Computed values

Task: estimate the DFT (r2SCAN) result for an O atom (bonded to 3 In and 1 Zn; 2.82 Å from the defect) at an O vacancy (charge 0; the missing O was bonded to 3 In and 1 Ga; nearest metals Ga at 1.4 Å, In at 1.9 Å, In at 2.2 Å, In at 2.6 Å and Ga at 3.4 Å) in a-InGaZnO4 (remark: not checked against measurements; a learned potential made the glass; with the core hole its sign may differ).
Answer: initial-state ΔBE(O 1s) vs. the O mean in the defect-free film -0.23 eV and defect-induced initial-state shift in the O 1s binding energy of the same atom 0.28 eV